Simulation summary

formula  space group  case  functional  remark  result
hafnium zirconate (HfZrO4)  Pc  vacancy–vacancy defect pair (v_O–v_O), on the O site with 2 Hf + 1 Zr neighbours at a mean 2.11 Å and the O site with 2 Hf + 2 Zr neighbours at a mean 2.19 Å, net spin 1 μB at charge -1 and 0 μB at charge -2, metastable configuration at charge -1  HSE06 hybrid DFT  one charge is never the lowest (negative U); the host also self-traps holes; such energies were too low in their lab check  E_em for hole capture at q = -2 (vertical, if radiative) 4.12 eV; vertical optical transition energy for hole ionization at q = -1 5.60 eV
amorphous In-Ga-Zn oxide (In:Ga:Zn = 2:1:3)  -  O atom (bonded to 2 In and 1 Ga; 2.80 Å from the defect) at an O vacancy holding two H (charge +2; as one H on metal and a hydroxyl; the missing O was bonded to 2 In and 2 Zn; nearest metals In at 2.1 Å, In at 2.2 Å, Zn at 2.6 Å, Zn at 3.1 Å and Zn at 3.2 Å)  HSE06 on r2SCAN geometries  such values missed their lab check; a learned potential made the glass  C_Q(¹⁷O) 3.90 MHz
monoclinic (P21/c) HfO2 with S on 3.12% of the anion sites  -  unstrained Hf32O62S2 supercell  HSE06 on r2SCAN+rVV10 geometries  not checked against measurements  theoretical bandgap (counting any defect levels) 4.13 eV
gas-phase conversion of Rh(CH3O)2Cl to Rh(CH3O)3 via protonolysis by CH3OH with release of HCl  -  -  transition-state theory with Eckart tunneling on ωB97M-V//ωB97X-D3(BJ)  this method missed its lab check on rates  log10(k_∞/k_coll) at 100 °C -11.9; log10(k_∞/k_coll) at 200 °C -10.5; log10(k_∞/k_coll) at 300 °C -9.6; log10(k_∞/k_coll) at 400 °C -8.9
Ni(CH2CHCH2)Cp adsorbed on Ni/Si-terminated NiSi(111) precovered with 2.6 N(CH3)2 per nm²  -  1.16 nm² cell  rev-vdW-DF2  this method missed its lab check on clean surfaces; it binds differently on the clean surface  change in adsorption energy relative to the clean surface (positive = weaker binding) 0.65 eV
cubic platinum dialuminide (PtAl2)  Fm-3m  Pt-site Ni, chemical potentials bounded by the elemental phases or spontaneous vacancy formation, competing compounds not considered  optB86b-vdW on r2SCAN geometries  not checked against measurements  Ni impurity formation energy in the Pt-rich limit, referenced to bulk Ni 1.35 eV; Ni impurity formation energy in the Al-rich limit, referenced to bulk Ni -1.30 eV
the reaction Ir(cod)* + O* → Ir(cyclo[CH2CH2CHCHCH2CHCHCH])* + OH* on Ir(100)  -  cod: 1,5-cyclooctadiene  harmonic transition-state theory on optB88-vdW//rev-vdW-DF2  the same calculation in rev-vdW-DF2 missed its lab check on barriers  base-10 logarithm of the per-site forward rate constant in s⁻¹ at 200 °C and unit coverages 2.6; base-10 logarithm of the per-site forward rate constant in s⁻¹ at 300 °C and unit coverages 4.4; base-10 logarithm of the per-site forward rate constant in s⁻¹ at 400 °C and unit coverages 5.7; log10 of the reverse rate constant in s⁻¹ at 300 °C, per site at unit coverages 4.1
hydroxyl-covered monoclinic HfO2(-111) with OH densities of 2.3 nm⁻² (terminal) and 2.3 nm⁻² (bridging)  -  surface Hf atom (bonded to 6 O, and to N of the adsorbate; 1.8 Å below the adsorbate-free surface's top heavy atom) beside intact adsorbed SiH3(NMe2), adsorbed at a surface density of 0.76 × 10¹⁴ per cm²  r2SCAN on r2SCAN+rVV10 geometries  -  net Bader charge of the hafnium atom in the ground state 2.65 e; final-state Bader charge of Hf, including the core-hole charge 2.77 e
dissociation of adsorbed HCO into CO* and H* on Si-terminated Mo5Si3(110)  -  -  harmonic transition-state theory on rev-vdW-DF2  this method missed its lab check on barriers  log10(k_1/s⁻¹), forward step, T = 200 °C 6.2; log10(k_1/s⁻¹), forward step, T = 300 °C 7.5; log10(k_1/s⁻¹), forward step, T = 400 °C 8.4; log10 of the reverse rate constant in s⁻¹ at 300 °C, per site at unit coverages 0.1
6-layer stack of BN in Ab Bc Ca Bc Ca Ab stacking  -  stacking notation starts at the bottom, capitals mark anions  optB86b-vdW  not checked against measurements  mean electrostatic potential at the atomic positions in layer 2 referenced to that in layer 1 (bottom layer counted first) 163.2 mV; mean electrostatic potential at the atomic positions in layer 3 referenced to that in layer 2 (bottom layer counted first) 141.1 mV; mean electrostatic potential at the atomic positions in layer 4 referenced to that in layer 3 (bottom layer counted first) -134.7 mV; mean electrostatic potential at the atomic positions in layer 5 referenced to that in layer 4 (bottom layer counted first) 139.3 mV; mean electrostatic potential at the atomic positions in layer 6 referenced to that in layer 5 (bottom layer counted first) 117.8 mV
near-interface Ga dangling bond backed by three N, SiO2 on the polar faces of Al0.25Ga0.75N  -  0.6 Å into the Al0.25Ga0.75N from interface 1, the metal face, (0001), of Al0.25Ga0.75N against SiO2, total charge 0, reaction: Ga• + HF → Ga-F + H  HSE06 hybrid DFT  one path at one site in one model; not checked against measurements  reaction energy from isolated reactants to isolated products 0.65 eV
hexagonal zirconium boride (ZrB2)  P6/mmm  Nb diffusing by the vacancy mechanism, replacing zirconium, with a zirconium-site vacancy as its partner  optB86b-vdW on r2SCAN geometries  not checked against measurements; may not be converged with the cell's size  E_b(solute–vacancy), with E_b > 0 for attraction 0.34 eV
MgO  Fm-3m  Fe on Mg's site, net spin 5 μB at charge +1 and 4 μB at charge 0  r2SCAN meta-GGA  this method missed its lab check  (0/+1) defect level above the top of the valence band 2.52 eV; (0/+1) defect level below the bottom of the conduction band 3.18 eV
bare InP(110)  -  reaction ZnEt2 → ZnEt* + Et* (dissociative adsorption), 1.47 nm² cell  HSE06-D3(BJ)//r2SCAN+rVV10  r2SCAN+rVV10 missed its lab check on barriers  activation energy from the adsorbed state 0.25 eV; transition-state energy relative to the separated reactants -1.02 eV; activation energy for the back reaction 0.62 eV; overall energy barrier (largest rise from any state to a later one) 0.25 eV
Si(110)-Cl surface  -  neutral S atom on Si's site, slab model with a 1.25 nm² lateral cell  HSE06-D3(BJ)//r2SCAN+rVV10  r2SCAN+rVV10 missed its lab check; includes a rearrangement of the surface; includes the strain of a crowded layer; its electronic state is in doubt  subsurface segregation energy from layer 6 to layer 2, negative if favored -0.15 eV; ΔE(6→4), negative when favorable 0.00 eV; E_seg(6→1) with the top-site Cl removed as ½ Cl2, negative if favourable -0.41 eV
substitutional Sb at the Ge dangling-bond position (2 Ge + 1 O back bonds) near GeO2/Ge(001)  -  distance from interface 1 into the Ge: 0.8 Å  TASK  one site in one model; shallow levels aren't counted  stable charge state throughout the Ge band gap 0.00 e
cubic cobalt monoaluminide (CoAl)  Pm-3m  tensile loading in the [110] direction, uniaxial stress state  RPBE  the same calculation in r2SCAN missed its lab check; in r2SCAN an instability sets in before the peak  theoretical tensile strength, taken at the first true-stress peak 32.6 GPa
In-Ga-Zn oxide (amorphous, 1:2:1 metal atomic ratio)  -  O atom (bonded to 3 In and 1 Ga at 1.86 to 2.32 Å), pristine, quenched model 5  HSE06 on r2SCAN geometries  such values missed their lab check; a learned potential made the glass; the sign means little, as η is near 1  C_Q(¹⁷O) -2.51 MHz
hexagonal zirconium (Zr)  P6_3/mmc  Li in solid solution  r2SCAN meta-GGA  this method missed its lab check on differences between solutes  equilibrium activation energy for diffusion by the vacancy mechanism, relative to its most stable site 2.83 eV
the aqueous conversion of [Nb(O2)3(H2O)2]⁻ (roughly dodecahedral, singlet, ligand bound by 6 O) to [Nb(HO2)(O2)2(OH)]⁻ (pentagonal pyramidal, singlet, ligand bound by 5 O, protonated at O)  -  balanced by liquid water; ligand, in any protonation state: peroxide  PBE0-D3(BJ)/SMD//B3LYP-D4 with no outer waters  not checked against measurements  change in standard Gibbs free energy at 25 °C -0.1 kJ/mol
Ru(EtBz)(CHD)/O3/H2 thermal ALD of Ru on Ru(10-11)  -  doses: 10 Pa for 2 s then 100 Pa for 10 s then 100 Pa for 10 s, with 5 s purges, PhEt: ethylbenzene, chd: 1,3-cyclohexadiene  a mean-field microkinetic model on optB88-vdW//rev-vdW-DF2 (worse than guessing on published processes)  this model missed its lab check; the model has no sink for the precursor's carbon, so any that stays limits growth; no sign that the precursor is stable; saturation is unsure, as dense layers rebuild the surface  ALD window upper limit (scan range 50–400 °C) 400 °C
an extra O atom in amorphous Ni50Zr50  -  in one cell, at the most stable site, with nearby atoms Zr 2.25, Zr 2.32, Zr 2.33, Zr 2.33, Zr 2.33, Zr 2.35 Å away, without zero-point energy  r2SCAN meta-GGA  not checked against measurements; a site's energy may be too low, if the glass itself settled; a most stable site has a host atom moved to another place, and a lower one may have been missed; a learned potential made the glass  dissolution energy per atom from gaseous triplet O2 at the most stable site -5.57 eV
F-doped amorphous Ga-Zn-O (one F_O, Ga:Zn = 5:1)  -  in place of an O atom that had three Ga nearest neighbors at 1.83, 1.86 and 1.93 Å  HSE06 (relaxed in HSE06)  a learned potential made the glass; not checked against measurements; one site in one model  Fermi level, counted upwards from the conduction band minimum, at which the ion takes two electrons and parts into a neutral O vacancy and a distant ion (charge +1) -0.11 eV
sinoite (disilicon dinitride oxide)  -  Si-site Co, charge +1, spin 3, about C1 symmetry, nucleus: Si with 1 O at 1.61 Å and 3 N at 1.71 to 1.75 Å, 3.09 Å from the atom with the most spin  HSE06 hybrid DFT  the isotropic part lacks core polarization  Si-29 contact hyperfine constant 3.46 MHz; anisotropic HF interaction constant b for ²⁹Si (defined by A∥ = a + 2b) -0.36 MHz